Calculated properties

Formula  Space group  Theory  Result
Ti₃Ag  No. 223  r2SCAN  unscreened plasma energy of the conduction electrons 2.18 eV; minimum unscreened plasma energy over polarizations 2.11 eV; energy of the lowest plasmon mode 13.90 eV; LSPR quality factor −ε′/ε″ (λ = 633 nm) 0.66; absorptance averaged over the solar spectrum in the opaque limit 36 %; T_lum (film thickness 10 nm) 26 %
Pd₃AgAu₄  No. 12  r2SCAN  unscreened plasma energy of the conduction electrons 6.07 eV; minimum unscreened plasma energy over polarizations 5.03 eV; energy of the lowest plasmon mode 22.19 eV; LSPR quality factor −ε′/ε″ (λ = 633 nm) 0.48; absorptance averaged over the solar spectrum in the opaque limit 34 %; T_lum (film thickness 10 nm) 29 %
Mn₃Co₃Ga₂  No. 47  r2SCAN  unscreened plasma energy of the conduction electrons 4.09 eV; minimum unscreened plasma energy over polarizations 3.81 eV; energy of the lowest plasmon mode 17.35 eV; LSPR quality factor −ε′/ε″ (λ = 633 nm) 0.09; absorptance averaged over the solar spectrum in the opaque limit 40 %; T_lum (film thickness 10 nm) 24 %
La2MgZn3Ge4  P-4m2  r2SCAN  unscreened plasma energy of the conduction electrons 3.96 eV; minimum unscreened plasma energy over polarizations 2.01 eV; energy of the lowest plasmon mode 14.01 eV; absorptance averaged over the solar spectrum in the opaque limit 42 %; T_lum (film thickness 10 nm) 18 %; bandwidth of hyperbolic dispersion 0.00 eV
Tb2Cu2In  P4/mbm  r2SCAN  unscreened plasma energy of the conduction electrons 3.85 eV; minimum unscreened plasma energy over polarizations 3.25 eV; energy of the lowest plasmon mode 13.31 eV; LSPR quality factor −ε′/ε″ (λ = 633 nm) 0.14; absorptance averaged over the solar spectrum in the opaque limit 42 %; T_lum (film thickness 10 nm) 33 %
CaSc3Ag4  P4/mmm  r2SCAN  unscreened plasma energy of the conduction electrons 4.94 eV; energy of the lowest plasmon mode 11.10 eV; LSPR quality factor −ε′/ε″ (λ = 633 nm) 0.37; absorptance averaged over the solar spectrum in the opaque limit 39 %; T_lum (film thickness 10 nm) 48 %; bandwidth of hyperbolic dispersion 0.00 eV
Ca₃Zn₄Si₄  No. 71  r2SCAN  unscreened plasma energy of the conduction electrons 3.52 eV; minimum unscreened plasma energy over polarizations 1.54 eV; energy of the lowest plasmon mode 13.98 eV; absorptance averaged over the solar spectrum in the opaque limit 54 %; T_lum (film thickness 10 nm) 28 %; bandwidth of hyperbolic dispersion 0.33 eV
Hf₄TaRu₅  No. 123  r2SCAN  unscreened plasma energy of the conduction electrons 3.90 eV; minimum unscreened plasma energy over polarizations 3.11 eV; energy of the lowest plasmon mode 15.68 eV; absorptance averaged over the solar spectrum in the opaque limit 47 %; T_lum (film thickness 10 nm) 21 %; bandwidth of hyperbolic dispersion 0.00 eV